First-principles data

Si₃H₈* → SiH₃SiH₂* + SiH₃* step on a mixed Co/Si-terminated CoSi(100) slab carrying 3.4 co-adsorbed CH₂CHCH₂ per nm², simulation cell of 1.17 nm² in the surface plane
functional: harmonic transition-state theory on optB88-vdW//rev-vdW-DF2
remark: the same calculation in rev-vdW-DF2 missed its lab check on clean surfaces' barriers; the layer rearranges into a higher form than its reference, and a lower one may exist; it may split as it lands; the barrier may be far too high, as the path may not begin at the reactant's lowest pose; a lower path, on which other bonds change too, may exist
log10 of the forward rate constant in s⁻¹ (200 °C): -14.0
log10 of the forward rate constant in s⁻¹ (300 °C): -9.6
log10 of the forward rate constant in s⁻¹ (400 °C): -6.4

a-SiO₂ terminated by OH at an areal density of 4.1 nm⁻², band of the bend of OH bonded to Si (the higher in wavenumber of 2 such; one mode per cell) at the reacting site before the step O-H* + HfCl4 → O-HfCl3* + HCl, lateral cell size 1.5 nm²
functional: rev-vdW-DF2
remark: not checked against measurements; one small patch, and a learned potential made the glass
infrared intensity (per cell, field normal to the surface): 12 km/mol

monoclinic zirconia (P2₁/c, no. 14), aluminum-hydrogen pair (Al(Zr)–Hᵢ), charge -1, spin 1/2, about C1 symmetry, nucleus: Zr with 7 O at 2.03 to 2.31 Å, 3.92 Å from the atom with the most spin
functional: PBEsol on HSE06 geometries
remark: hardly checked against measurements for such a metal; this charge is never the stable one; much of the isotropic part may be the PAW potential's error; the isotropic part is numerically unsure by about 3 MHz; the orbital term is left out, and may be large; the isotropic part lacks core polarization
isotropic ⁹¹Zr hyperfine coupling a: 7.02 MHz

diffusion of the interstitial H along the (101̄2) twin boundary in WC-type TaN
functional: RPBE
remark: not checked against measurements
segregation energy from the same defect in bulk TaN (negative if bound): -1.22 eV

ZrSiO4 (I41/amd), F on O's site next to a vacancy of Zr, charge 0, spin 1/2, about C1 symmetry, nucleus: Zr with 8 O at 2.13 to 2.28 Å, 4.16 Å from the atom with the most spin
functional: DD-PBE0 on HSE06 geometries
remark: this charge is never the stable one; the isotropic part is numerically unsure by about 3 MHz; the isotropic part lacks core polarization
isotropic ⁹¹Zr hyperfine coupling a: 0.82 MHz

one Ru adatom on strained Pt(111) (ε_xx = ε_yy = +3%)
functional: transition-state theory on PBEsol
remark: not checked against measurements; the prefactor is assumed, and may be tenfold off
rate per path of exchange with a surface atom (25 °C): 23 s⁻¹
rate per path of exchange with a surface atom (100 °C): 4200 s⁻¹
rate per path of exchange with a surface atom (250 °C): 1.6e+06 s⁻¹
rate per path of exchange with a surface atom (400 °C): 4.5e+07 s⁻¹

Al₂O₃ (amorphous, 7.2 surface OH per nm²), N atom (bonded to 2 C and Zr, and to Al of the surface) of intact adsorbed Zr(NEtMe)4, at a coverage of 0.45/nm²
functional: r²SCAN ΔSCF on r²SCAN+rVV10 geometries
remark: its lab check passed, but had no case like this; one small patch, and a learned potential made the glass; the surface is metastable, as it has a lower form; at best metastable, as a reacted form is lower; a bond of the surface opens
core-level N 1s binding energy (from the vacuum level of the adsorbate-free surface, calibrated to one measured line): 403.34 eV

amorphous In-Zn oxide (In:Zn = 5:1), hydroxyl's H at an O vacancy holding two H (charge +2)
functional: LAK on r²SCAN geometries
remark: such values missed their lab check, which had only other elements; a learned potential made the glass; some sites include a lasting rearrangement of the glass
size of the quadrupole coupling C_Q of ²H (mean over 7 sites): 0.240 MHz
size of the quadrupole coupling C_Q of ²H (lowest of 7 sites): 0.149 MHz
size of the quadrupole coupling C_Q of ²H (highest of 7 sites): 0.298 MHz
scatter (1σ) of the size of the quadrupole coupling C_Q of ²H (over 7 sites): 0.056 MHz

amorphous In-Ga oxide (In:Ga = 2:1), In atom (bonded to 6 O at 2.13 to 2.25 Å) (the higher in coupling of 2 such), defect-free, quenched sample 4
functional: LAK on r²SCAN geometries
remark: such values missed their lab check, which had only other elements; a learned potential made the glass; the sign means little, as η is near 1
quadrupole coupling C_Q of ¹¹⁵In: 59 MHz

amorphous In-Ga-Zn-O (In:Ga:Zn = 2:1:3), O atom (bonded to 1 In, 1 Ga and 1 Zn; 2.20 Å from the defect) at interstitial H (charge -1; as H on metal; nearest metals Zn at 1.6 Å, Zn at 1.7 Å, Ga at 2.5 Å, Zn at 2.5 Å and Ga at 3.0 Å)
functional: DFT-r2SCAN
remark: not checked against measurements; a learned potential made the glass; usually not the lowest form at this charge; without the cell's charged background, about 0.2 eV higher per unit of positive charge; with the core hole its sign may differ
initial-state O 1s binding-energy shift (relative to its element's mean in the defect-free film): -0.45 eV
initial-state O 1s binding-energy shift (relative to the same atom without the defect): -0.26 eV

second transition state in the aqueous cleavage of the Si-O bond of Si(CH2CH2CF3)(CH3)2-OSiH3 (a cluster model of a silylated oxide or low-k film) by HF, 3 further explicit waters, etchant at 1 mol/L, associative path; at this point: Si-O breaks and 2 H transfers
functional: B3LYP-D4/C-PCM
Si-O distance (bond to the leaving group): 1.874 Å
magnitude of the imaginary frequency: 499 cm-1

fluorinated β-Ga₂O₃(010) with 11.6 F/nm², reaction Ga(tfac)2* + F* + Htfac(g) → Ga(tfac)3* + HF(g) (tfac = trifluoroacetylacetonate) at a top Ga atom (originally bonded to 3 F and 2 O), lateral cell area of 1.37 nm²
functional: rev-vdW-DF2//r²SCAN+rVV10
remark: not checked against measurements; a state may be metastable; crowded by its periodic images; the surface is metastable, as it has a lower form
reaction energy of the ligand's uptake: 0.50 eV

bare Mo(110), ordered monolayer of the alcohol C4H10O (R-OH → RO* + ½ H2, R = butyl)
functional: optB88-vdW on rev-vdW-DF2 geometries
remark: this kind of calculation missed its lab check
packing density with the lowest energy per molecule (out of 3.58, 4.09 and 4.77): 3.58 molecules/nm²

AlI₃* → AlI₂* + I* over Al-terminated Al₃Ti(110) in the presence of 3.6 CH₃CH(CH₃)O per nm², simulation cell of 1.4 nm² in the surface plane
functional: harmonic transition-state theory on rev-vdW-DF2
remark: this method missed its lab check on clean surfaces' barriers; the layer rearranges into a higher form than its reference, and a lower one may exist; an adsorbed state may be short-lived; it may split as it lands; the saddle has no imaginary mode on a rigid slab; may be too fast, as any rise to the separated fragments isn't counted
log10 of the forward rate constant in s⁻¹ (200 °C): 11.5
log10 of the forward rate constant in s⁻¹ (300 °C): 11.5
log10 of the forward rate constant in s⁻¹ (400 °C): 11.5

Si2H6 adsorbed on Si-terminated MnP-type RhSi(011) (axes b < a < c) precovered with 4.4 PF3 per nm², 1.58 nm² cell
functional: r²SCAN+rVV10//rev-vdW-DF2
remark: the same calculation in rev-vdW-DF2 missed its lab check on clean surfaces; an adsorbed state may be short-lived; it binds differently on the clean surface
change in adsorption energy from the clean surface (positive if weaker): 0.70 eV

dissociative (e,2e) reaction of gas-phase MgH(NiPr₂) leading to neutral MgH and structurally rearranged NiPr₂⁺
functional: CCSD(T)//ωB97X-D3(BJ)
remark: not checked against measurements
thermochemical threshold energy at 0 K: 7.90 eV

gas-phase abstraction from Pt(CH₃)₂(CO)₂ by NH₂ to form Pt(CH₂)(CH₃)(CO)₂ and NH₃
functional: PBE0-D3(BJ)//ωB97X-D3(BJ)
remark: the same calculation in ωB97M-V missed its lab check on activation energies
activation enthalpy at 298 K (from separated reactants, doublet path): 11.8 kJ/mol

amorphous In-Zn oxide (In:Zn = 1:1), hydroxyl's O at interstitial H (charge +1)
functional: r²SCAN with half a core hole
remark: such values missed their lab check; a learned potential made the glass; some sites aren't minima in HSE06; some sites include a lasting rearrangement of the glass
centroid of the O K-edge absorption (over 528 to 548 eV, with 1 eV broadening, calibrated to ZnO's measured peak, mean over the 9 sites where it's bonded to 2 In and 1 Zn): 539.88 eV
centroid of the O K-edge absorption (over 528 to 548 eV, with 1 eV broadening, calibrated to ZnO's measured peak, mean over the 8 sites where it's bonded to 3 In): 539.82 eV
centroid of the O K-edge absorption (over 528 to 548 eV, with 1 eV broadening, calibrated to ZnO's measured peak, mean over the 6 sites where it's bonded to 1 In and 2 Zn): 540.05 eV
centroid of the O K-edge absorption (over 528 to 548 eV, with 1 eV broadening, calibrated to ZnO's measured peak, mean over the 4 sites where it's bonded to 3 Zn): 540.04 eV
shift of the onset of the O K-edge absorption (relative to the same atom without the defect, mean over 28 sites): 2.00 eV
shift of the onset of the O K-edge absorption (relative to the same atom without the defect, lowest of 28 sites): 1.00 eV

β-silicon carbide, substitutional molybdenum on the silicon site, neutral charge state, spin magnetic moment 2 μ_B
functional: PBEsol (partly with r²SCAN force constants) + T-matrix
remark: not checked against measurements; leaves out scattering by the defect's spin or reorientation; from a small supercell, whose images affect the defect strongly
lowest resonant phonon-scattering frequency (sharp or broad, from the scattering phase shifts): 4.0 THz

the reaction MoO(OH)Br2* → MoO2Br2* + H* on Mo/Si-terminated tetragonal MoSi2(110)
functional: harmonic transition-state theory on rev-vdW-DF2
remark: this method missed its lab check on barriers
log10 of the forward rate constant in s⁻¹ (200 °C): 5.6
log10 of the forward rate constant in s⁻¹ (300 °C): 6.9
log10 of the forward rate constant in s⁻¹ (400 °C): 7.8
log10 of the backward rate constant in s⁻¹ (300 °C, per site at unit coverages): 6.3

w-aluminum nitride, calcium-calcium pair (Ca(Al)–Ca(Al)), charge +1, spin 3/2, about C1 symmetry, nucleus: Al with 4 N at 1.86 to 1.89 Å, 1.86 Å from the atom with the most spin
functional: PBEsol on HSE06 geometries
remark: the ground state is unsure; the isotropic part lacks core polarization
isotropic ²⁷Al hyperfine coupling a: -7.28 MHz
axial ²⁷Al hyperfine coupling b (A∥ = a + 2b): 0.24 MHz

reaction Ru(EtCp)(dmpd)* + O* → Ru(cyclo[C(CH2CH3)CCHCHCH])(dmpd)* + OH* on Ru(10-15), dmpd: 2,4-dimethylpentadienyl
functional: harmonic transition-state theory on optB88-vdW//rev-vdW-DF2
remark: the same calculation in rev-vdW-DF2 missed its lab check on barriers; the barrier may be far too high, as the path may not begin at the reactant's lowest pose
log10 of the forward rate constant in s⁻¹ (200 °C, per site at unit coverages): -2.3
log10 of the forward rate constant in s⁻¹ (300 °C, per site at unit coverages): 0.4
log10 of the forward rate constant in s⁻¹ (400 °C, per site at unit coverages): 2.3

wurtzite GaN (P63mc), Al on Ga's site next to Ca on Ga's site, charge +1, spin 1, about C1 symmetry, nucleus: Ca with 4 N at 2.19 to 2.27 Å, part of the defect, 2.27 Å from the atom with the most spin
functional: DFT-HSE06
remark: the isotropic part lacks core polarization
isotropic ⁴³Ca hyperfine coupling a: -17.2 MHz
axial ⁴³Ca hyperfine coupling b (A∥ = a + 2b): 2.98 MHz

acetic acid adsorbed on bare Au(111), coverage 0.86 per nm², intact
functional: r²SCAN+rVV10
remark: the real surface's reconstruction is left out
deformation energy of the surface: 0.01 eV
deformation energy of the adsorbate: 0.03 eV
interaction energy of the deformed adsorbate and surface: -0.56 eV
nonlocal dispersion term of the adsorption energy: -0.25 eV

the reaction ZrBr2* + H* → ZrBr* + HBr* on Si-terminated ZrSi2(021) (axes c < a < b)
functional: harmonic transition-state theory on rev-vdW-DF2
remark: this method missed its lab check on barriers; only an estimate, as no saddle converged
log10 of the forward rate constant in s⁻¹ (200 °C, per site at unit coverages): -8.9
log10 of the forward rate constant in s⁻¹ (300 °C, per site at unit coverages): -5.0
log10 of the forward rate constant in s⁻¹ (400 °C, per site at unit coverages): -2.2
log10 of the backward rate constant in s⁻¹ (300 °C, per site at unit coverages): 12.4

cubic indium phosphide (F4̄3m, no. 216), P vacancy at the In-core 30° Shockley partial, Burgers vector 1/6⟨112⟩, line along ⟨110⟩, glide plane (111), core structure: glide set, with its core atoms paired along the line, one defect per 16.7 Å of line
functional: DFT-r2SCAN
remark: this method missed its lab check in Si; the core shifts or is rebuilt, so it depends on the defects' spacing; includes the potential of a charged line, which depends on the cell
binding energy to the dislocation (positive if they attract, charge +1): 1.09 eV
binding energy to the dislocation (positive if they attract, charge -1): 1.00 eV

interstitial H in non-crystalline In-Ga oxide of metal ratio In:Ga = 1:1, model 8 (180 atoms/cell)
functional: HSE06 (relaxed in HSE06) + transition-state theory with r²SCAN prefactors
remark: a learned potential made the glass; the activation energy is too high, to judge by measurements
log10 of the defect's diffusivity in cm²/s (charge +1, at 100 °C): -20.8

one Al adatom on strained Cu(110) (ε_xx = ε_yy = +3%)
functional: transition-state theory on PBEsol with r²SCAN+rVV10's prefactor
remark: not checked against measurements; the adatom is metastable, as it's lower once it enters or rearranges the surface
rate per path of hopping in the second easiest direction (25 °C): 4.1e-07 s⁻¹
rate per path of hopping in the second easiest direction (100 °C): 0.0028 s⁻¹
rate per path of hopping in the second easiest direction (250 °C): 67 s⁻¹
rate per path of hopping in the second easiest direction (400 °C): 18000 s⁻¹

2H-molybdenum ditelluride (P6₃/mmc, no. 194), sodium in an interstitial position, dopant-favourable growth limit, μ_Na − μ_Na(elemental) = -1.51 eV
functional: r²SCAN+rVV10 with HSE06 band edges
remark: a lower state may be missing; not checked against measurements
formation energy with Fermi level at valence band top (charge +1): 0.78 eV
formation energy with Fermi level in mid gap: 1.38 eV

vitreous SnO₂, one Ne atom, at one cell's bottleneck, in a ring of 5 Sn and 5 O atoms, centred 1.64 Å from the nearest atom of the undisturbed glass, closest contact Ne to O 2.19 Å
functional: transition-state theory on r²SCAN+rVV10
remark: not checked against measurements; a learned potential made the glass; uncertain by an order of magnitude or more; a real film may be far more permeable
log10 of the permeability in mol/(m s Pa) (that cell's, dilute gas, 25 °C): -60.3
log10 of the permeability in mol/(m s Pa) (that cell's, dilute gas, 200 °C): -43.1
log10 of the permeability in mol/(m s Pa) (that cell's, dilute gas, 400 °C): -34.4

reaction Ni(CH2CHCH2)(Cp)* → Ni(Cp)* + CH2CHCH2* on Ni-terminated δ-Ni2Si(100) (axes b < a < c) precovered with 1.9 CH2CHCH2 per nm², simulation cell of 1.05 nm² in the surface plane
functional: rev-vdW-DF2
remark: this method missed its lab check on clean surfaces' barriers; the layer rearranges into a higher form than its reference, and a lower one may exist; no saddle was found on the path; it binds differently on the clean surface; the clean surface's value is doubtful
energy of the proposed path's top less that on the clean surface, both relative to the gas: 1.65 eV

SiHI₂ adsorbate on Si-terminated Mo₃Si(110) bearing 14.8 F atoms nm⁻², simulation cell of 1.35 nm² in the surface plane
functional: optB88-vdW//rev-vdW-DF2
remark: the same calculation in rev-vdW-DF2 missed its lab check on clean surfaces; the surface itself rearranges; the layer rearranges into a higher form than its reference, and a lower one may exist; the layer has a lower arrangement that the search missed; may include a further rebuilding of the surface
formation energy (against HI(g), SiH4(g) and H2(g)): -1.69 eV